Simulation summary

r2SCAN, of the electrons alone predicts that NaAuSe (Cmcm) has an optical refractive index of 2.360.
r2SCAN, of the electrons alone, at long wavelengths predicts that Na2BaNb2O7 (I4/mmm) has an optical refractive index of 2.081 and a double refraction of 0.189.
r2SCAN, of the electrons alone, at long wavelengths predicts that KLaS2 (potassium lanthanum sulfide) (R-3m) has an optical refractive index of 2.085 and a double refraction of 0.263.
r2SCAN, of the electrons alone predicts that Li2HfSe3 (C2/m) has an optical refractive index of 2.662 and a double refraction of 0.331.
r2SCAN, of the electrons alone, at long wavelengths gives K2Na3(CN2)2(N3) (C2/m) an optical refractive index of 1.646 and a double refraction of 0.155.
r2SCAN, of the electrons alone, at long wavelengths gives ordered Rb0.5Na0.5MgF3 (Cmcm) an optical refractive index of 1.419 and a double refraction of 0.002.
r2SCAN, of the electrons alone, at long wavelengths predicts that Mg2TaN3 (Cmc21) has an optical refractive index of 2.212 and a double refraction of 0.083.
r2SCAN, of the electrons alone, at long wavelengths gives Ba(N3)2 (barium azide) (P21/m) an optical refractive index of 1.712 and a double refraction of 0.311.